Calculated properties

TaNbN2 (tantalum niobium nitride) in P2/m
functional: PET-OMAD-S (machine-learned potential)
V/N: 10.5 Å3/atom